First-principles data

Q: What does HSE06 give for LiAgC₂ (space group P6̄m2) ((0001) plane strained biaxially by +1.5%)?
A: The CBM effective mass is 0.36 m_0.

Task: estimate the optB88-vdW result for C8H12O4 (space group P-1) (at 2 GPa).
Answer: CBM effective mass 4.07 m_0

Task: estimate the r²SCAN result for KNaBeGeI₆ (space group R3).
Answer: CBM effective mass 1.27 m_0

Task: estimate the rev-vdW-DF2 result for ScTeCl (space group Pmmn).
Answer: CBM effective mass 1.30 m_0

Q: What does r²SCAN give for CsNa₂PO₄ (space group I4̄2m)?
A: The CBM effective mass is 0.46 m_0.

Q: What does PBEsol give for a two-dimensional crystal of GeSb₂Te₄ (uniaxial Δa/a0 = +1%, with a the shortest lattice vector) (remark: doubtful: the gap is so narrow that the bands may be inverted)?
A: The CBM effective mass is 0.10 m_0.

Task: estimate the r²SCAN result for Pb3ZrSn2O9 (space group Cm) (remark: doubtful).
Answer: CBM effective mass 0.39 m_0

Q: What does r²SCAN give for MgAg₂SiTeSe₃ (space group Cm)?
A: The CBM effective mass is 0.16 m_0.

Task: estimate the rev-vdW-DF2 result for BiBr₃ (space group P2₁/c) (+1% uniaxial deformation along [010]).
Answer: CBM effective mass 0.60 m_0

Task: estimate the HSE06+D3(BJ) result for C₁₀H₂I₂O₂S₂ (space group P2₁/c) (external pressure of 1.5 GPa) (remark: doubtful).
Answer: CBM effective mass 2.15 m_0

Task: estimate the rVV10 result for C₆H₁₂Se₂ (space group P1̄) (external pressure of 1 GPa).
Answer: CBM effective mass 2.32 m_0

Task: estimate the PBEsol result for Na₂CdSnCl₆ (space group R3).
Answer: CBM effective mass 0.74 m_0

Q: What does r²SCAN+D3(BJ) give for C6H10F6N2Si (space group P2/c) (at 8 GPa)?
A: The CBM effective mass is 1.50 m_0.

Q: What does r²SCAN give for K2Cd2STeSe (space group Cm) (-1.5% biaxial strain in the (001) plane)?
A: The CBM effective mass is 0.23 m_0.

Q: What does PBEsol give for Pb₄CdS₂Se₃ (space group R3m) (remark: doubtful)?
A: The CBM effective mass is 0.13 m_0.

Q: What does PBEsol give for YLuK₂F₈ (space group P4/mmm)?
A: The CBM effective mass is 0.67 m_0.

Task: estimate the PBEsol result for Lu2Si2O7 (space group C2/m) (at 1.5 GPa).
Answer: CBM effective mass 0.46 m_0

Task: estimate the r²SCAN result for ZnSiO₃ ilmenite (+3.6% uniaxial deformation along [0001]).
Answer: CBM effective mass 0.36 m_0

Task: estimate the r²SCAN result for CdPb₂ZnO₄ (space group Imm2) (external pressure of 7.5 GPa).
Answer: CBM effective mass 0.56 m_0

Q: What does PBEsol give for Mg₂Cd₃S₄Se (space group Imm2) (in the Mg₂Zn₃S₄Se lattice)?
A: The CBM effective mass is 0.19 m_0.

Task: estimate the r²SCAN+D3(BJ)-ATM result for C₁₀H₈P₃O₆V (space group C2) (remark: doubtful).
Answer: CBM effective mass 3.61 m_0

Task: estimate the LDA result for BaSr2Lu2O6 (space group I4/mmm).
Answer: CBM effective mass 1.13 m_0

Task: estimate the HSE06 result for tetragonal KNbO₃ ((110) plane strained biaxially by +2%) (remark: doubtful).
Answer: CBM effective mass 0.44 m_0

Q: What does MVS give for C6H8S4 (space group P1) (at 4 GPa)?
A: The CBM effective mass is 2.73 m_0.

Task: estimate the r²SCAN+rVV10 result for CuFeBr2I2 (space group C2).
Answer: CBM effective mass 5.01 m_0

Task: estimate the N12 result for HfZrPtS₆ (space group P3m1).
Answer: CBM effective mass 0.63 m_0

Q: What does HSE06 give for Cu2HgSiS2TeSe (space group P1) (-4.5% biaxial strain in the (001) plane, other dimensions held)?
A: The CBM effective mass is 0.18 m_0.

Task: estimate the HSE06 result for MgIn₂O₄ (space group Cmce).
Answer: CBM effective mass 0.25 m_0

Task: estimate the PBEsol result for PbGeTeO6 (space group P-6c2) (on the lattice of BaGeTeO6).
Answer: CBM effective mass 0.37 m_0

Task: estimate the BLYP+D3(BJ) result for SeO₂Cl₂ (space group Fdd2) (remark: doubtful: it relaxed to a cell whose proportions differ from the given one's by over 8%).
Answer: CBM effective mass 0.58 m_0

Task: estimate the PBEsol result for RbScS2 (space group P63/mmc) (on the lattice of CsScS2).
Answer: CBM effective mass 0.68 m_0

Task: estimate the LDA (VWN) result for MoSe2 (space group P-6m2) (at 2 GPa).
Answer: CBM effective mass 0.55 m_0
Experimentally, MoSe2 (P63/mmc) has an electron mass of 0.8 m_e (monolayer).